Computed values

When HfSnSe4 (hafnium tin selenide) [No. 12] is calculated with BEEF-vdW, the heat of formation is -0.8 eV atom⁻¹.
When MgZnSeTe [Cc] is calculated with DFT-HSE06, the volume per atom is 28 Å^3/atom.